Computed values

Calculations on Pt at the Pd position in ErPdCu4 (F-43m) (1 of 4 replaced) with DFT (PBEsol) (remark: doubtful: the cells may be in different spin or electronic states, so their differences needn't come from the stated change) yield a N(E) within ~0.4 eV of EF of 1.105 states/eV per atom, a spin polarization near the Fermi level of -58.67 %, a total spin magnetic moment of the cell of 10.64 Bohr magnetons and a largest local magnetic moment (spin contribution) of 2.639 Bohr magnetons.
Calculations on a neutral missing Nb atom (site 3 of 3) in Ta2Nb5 (I4/mmm) (niobium-rich, 35 atoms/cell) with r2SCAN+SOC yield a formation energy E_f of 2.9 eV.